Simulation summary

EAM (force field) predicts that Ag2 Au9 Co1 in C2/m has a volume of 16.4 Å³/atom.
r2SCAN predicts that Au3 Ga1 La4 in Pmm2 has a volume of 27.9 Å³/atom.
PBEsol predicts that Fe5 Ge1 Ni6 in C2/m has a volume of 10.9 Å³/atom.
r2SCAN gives Pb4 Se5 Sn1 in R$\bar{3}$m (+2.4% uniaxial strain along [1-100]) a volume of 29.3 Å³/atom.